Computed values

According to r²SCAN, polar orthorhombic (Pca21) ZrO2 with La on 6.25% of the cation sites and compensating vacancies on 1.56% of the O sites ((111) film, +2% biaxial strain, one Zr30La2O63 SQS) (remark: not checked against measurements) has an a lattice parameter of 5.361 Å, a unit-cell dimension along the b axis of 5.142 Å and a c-axis lattice parameter of 5.173 Å.
At the GGA-PBEsol level, planar-constrained hexagonal h-ZnO with 66.7% of the cations replaced by Mg (wz (0001) in-plane lattice, ε∥ = +1%, 1 SQS, Mg32Zn16O48) (remark: not checked against measurements) shows an a lattice parameter of 3.300 Å and a c-axis lattice parameter of 4.480 Å.
At the r²SCAN level, wz-GaN:Zn,Sn with 8.33% Zn and 8.33% Sn as percentages of all cation sites (fully relaxed, single Ga40Zn4Sn4N48 SQS) (remark: not checked against measurements) shows an a lattice parameter of 3.218 Å and a c-axis lattice parameter of 5.231 Å.
At the GGA-PBEsol level, B1-phase Ga0.75Sc0.25N with In occupying 12.5% of cation sites (fully relaxed, single Ga30Sc12In6N48 SQS) (remark: not checked against measurements) shows an a lattice parameter of 4.352 Å.